## Cu3In2AlO6 (P-3m1), +0.5% equibiaxial strain in (10-10)
DFT (PBEsol) results
remark: doubtful
hole mass (harmonic mean over directions): 2.333 m_e

## cesium lithium chromate (CsLiCrO4) (F-43m)
PBE+U results
remark: doubtful
hole mass (harmonic mean over directions): 2.886 m_e

## SnSiO4 (I41/amd)
DFT (PBE) results
hole mass (harmonic mean over directions): 2.494 m_e

## B6AlSb7 (Cm), uniaxial [100] strain of +1.2%
DFT (PBE) results
remark: doubtful: the gap is so narrow that the bands may be inverted
hole mass (harmonic mean over directions): 0.213 m_e

## GaB2N2P (P3m1)
DFT-LDA results
hole mass (harmonic mean over directions): 0.377 m_e

## Al5GaAs4Sb2 (P1), biaxially strained by +2% in the (100) plane, cell otherwise fixed
DFT-LDA results
remark: doubtful
hole mass (harmonic mean over directions): 0.127 m_e

## Zn2InAl3O8 (R-3m), external pressure of 8 GPa
DFT (PBE) results
hole mass (harmonic mean over directions): 1.843 m_e

## aluminium niobate (AlNbO4) (Pmn21)
DFT (PBEsol) results
remark: doubtful
hole mass (harmonic mean over directions): 1.135 m_e

## CSiO4 (C2221)
DFT-LDA results
hole mass (harmonic mean over directions): 1.816 m_e
highest zone-centre vibration of the computed cell: 1235 cm⁻¹

## Mg2Cd2SSeTe2 (Pmm2), -1% equibiaxial strain in (001)
DFT (PBE) results
remark: doubtful
hole mass (harmonic mean over directions): 0.313 m_e

## KMgSb (P4/nmm)
r2SCAN meta-GGA results
remark: doubtful
hole mass (harmonic mean over directions): 0.569 m_e

## HfNb2GeO8 (Cm)
r2SCAN meta-GGA results
remark: doubtful
hole mass (harmonic mean over directions): 2.863 m_e